{"compound": "AlN in the flat-layer P6_3/mmc-type hexagonal structure (planarity imposed), with Mg on 16.7% and Si on 16.7% of cation sites", "system": "epitaxially strained to the (0001) plane of the wurtzite phase at +3% biaxial strain, single Al32Mg8Si8N48 SQS", "method": "DFT (PBEsol)", "remark": "not checked against measurements", "energy relative to the wurtzite film [meV per formula unit]": 203.1}